DFT results

* FeCoSi₄ [R3̄m], at 10 GPa: PBEsol volumetric strain -4.596 %
* LaAgSeTe [R3m], at 4 GPa: PBE+D3(BJ) (remark: doubtful: the cells may differ in a second way, such as a distortion that only some of them made, so their differences needn't come from the stated change) volumetric strain -8.920 %
* K₂ZrMoO₆ [P4/mmm], at 8 GPa: r2SCAN volumetric strain -4.359 %
* bismuth [P4/nmm], at 3 GPa: PBE volumetric strain -6.623 %
* Al₃BN₄ [P3m1], at 6 GPa: LDA volumetric strain -2.444 %
* Li₁₃Sn₅ [P3̄m1], at 9 GPa: r2SCAN volumetric strain -17.95 %
* Sn₂Ge₂Se₃Te [P4/mmm], at 0.5 GPa: r2SCAN volumetric strain -0.920 %
* B₂NP [P3m1], at 6 GPa: r2SCAN+D3(BJ) volumetric strain -7.914 %
* ScInAl2O6 [P-3m1], at 9 GPa: PBEsol volumetric strain -4.008 %
* Zr2Nb3C2N3 [R3m], at 3 GPa: r2SCAN volumetric strain -1.052 %
* GeSb₂S₄ [I4̄m2], at 2 GPa: PBE volumetric strain -3.181 %
* Al₂InGaO₆ [R3], at 2 GPa: PBEsol volumetric strain -0.934 %
* MoRuN2 [P3m1], at 20 GPa: r2SCAN volumetric strain -6.108 %
* SrMnSi₂ [I4/mmm], at 4 GPa: PBE volumetric strain -5.990 %
* Cs₄TiGeCl₁₂ [R3̄m], at 4 GPa: PBE volumetric strain -20.57 %
* Pb5C3Ge2 [P3m1], at 3 GPa: rev-vdW-DF2 volumetric strain -5.068 %